crystal & case & functional & remark & lower limit of lg(r_TiN(100)/r_SiO$_2$) at 150 °C & lower limit of lg(r_TiN(100)/r_SiO$_2$) at 250 °C & lower limit of lg(r_TiN(100)/r_SiO$_2$) at 350 °C & upper estimate of the log10 relative uptake rate, TiN (100) versus SiO$_2$, at 150 °C & upper estimate of the log10 relative uptake rate, TiN (100) versus SiO$_2$, at 250 °C & upper estimate of the log10 relative uptake rate, TiN (100) versus SiO$_2$, at 350 °C \\
\hline
uncovered TiN(100) compared with amorphous SiO$_2$ having an OH density of 4.1 nm⁻² & initial uptake of bis(ethylbenzene)molybdenum after the inhibitor 3-hexyne (100 Pa; a layer with a one-molecule gap in each cell wherever it stays), precursor partial pressure 10 Pa & transition-state theory on rev-vdW-DF2//r2SCAN+rVV10 (no better than guessing on published processes) & this method missed its lab check on sticking probabilities; first steps on ideal surfaces, not a film's selectivity; one patch of a glass that a learned potential made; the limits are for a further step that takes 1 s or no time; the slab has a lower form; this approach missed its lab check on selectivity; uptake on SiO2 is rough; uptake on TiN(100) is rough & -0.6 & -0.5 & -4.3 & 1.8 & 4.1 & 1.8 \\